formula & system & functional & remark & O 1s core-electron binding energy (CEBE) from the adsorbate-free substrate's vacuum level on a scale anchored to one measured line [eV] & O 1s core-level shift with respect to the substrate line [eV] & initial-state contribution to the substrate-referenced oxygen 1s binding-energy shift [eV] & final-state component of the O 1s CLS (referenced to the substrate line) [eV] \\
\hline
α-cristobalite SiO2(101) with 4.9 single silanols per nm² & surface O atom (bonded to Si, and to Hf of the adsorbate; 0.4 Å below the adsorbate-free surface's top heavy atom) beside the adsorbed product of the step Hf-O-H* + InMe3 → Hf-O-InMe2* + CH4 (earlier: HfCl4 binds at O-H and loses Cl as HCl, then H2O replaces the grafted group's Cl with OH, releasing HCl (three times)), coverage 0.61 per nm² & r2SCAN ΔSCF on r2SCAN+rVV10 geometries & its lab check passed, but had no case like this; the product may have lower forms & 537.12 & -0.85 & -0.30 & -0.55 \\